At the DFT-LDA level, Bi3Al2In (space group No. 156) shows an E_f of 0.16 eV per atom.
According to DFT (PBEsol), rock-salt GeC (space group Fm-3m) has an E_f of 1.15 eV per atom.
At the PBE+D3 level, ordered Cd0.25Mg0.75O (space group No. 99) (remark: doubtful: it includes the strain energy of another functional's geometry) shows an E_f of -1.73 eV per atom.
According to DFT (PBEsol), AlMnF5 (space group No. 63) (spin-polarized, FM) has an E_f of -2.93 eV per atom.
According to r²SCAN+D3(BJ), TlCdAg2 (space group No. 25) (remark: doubtful: it includes the strain energy of another functional's geometry) has an E_f of 0.08 eV per atom.
At the MACE-MPA-0 (machine-learned potential) level, ordered Sr0.5Ca0.5TiO3 (space group No. 107) shows an E_f of -3.27 eV per atom.
At the r2SCAN meta-GGA level, HgPbSeTe (space group No. 160) (remark: doubtful: it includes the strain energy of another functional's geometry) shows an E_f of -0.29 eV per atom.
At the PET-MAD-S 1.6 (machine-learned potential) level, B1 SiC shows an E_f of 0.45 eV per atom. Measurements on SiC (3C, F-43m) find a formation enthalpy of -62.7 kJ/mol (298 K).
At the vdW-DF-cx level, ordered Nb0.5Ta0.5C (space group No. 166) shows an E_f of -0.72 eV per atom.
At the DFT (PBEsol) level, Rb2VPAs (space group Immm) shows an E_f of -0.11 eV per atom.
According to DFT (PBEsol), Pt2WTe6 (space group No. 12) has an E_f of -0.13 eV per atom.
According to DFT (PBE), AlTaO4 (space group I-4m2) has an E_f of -2.91 eV per atom.